NiPt₅Fe₂ in I4/mmm
functional: r2SCAN+rVV10
density of electronic states g(E) within roughly 0.2 eV on either side of the Fermi level: 0.638 states/eV per atom
spin polarization around the Fermi energy: -38.59 %
max. atomic spin moment m_s: 3.525 μ_B

W2NiAl3 in R-3m, -3% uniaxial strain along [0001]
functional: EAM (force field)
remark: doubtful: it relaxed to a cell whose proportions differ from the given one's by over 8%
average volume per atom: 15.1 Å3/atom

Al4AsSb3 in I-42m
functional: hybrid DFT (HSE06)
average volume per atom: 27.6 Å3/atom

Si3Ge5 in Pmm2
functional: SCAN
remark: doubtful: it includes the strain energy of another functional's geometry
formation energy from the elements: 0.01 eV per atom